At the RPBE on rescaled PBEsol geometries level, the (1 1 2̄ 14)-oriented surface of ruthenium metal (P6₃/mmc) (off-cut from (0001), not reconstructed) (remark: not checked against measurements) shows a work function φ of 4.51 eV.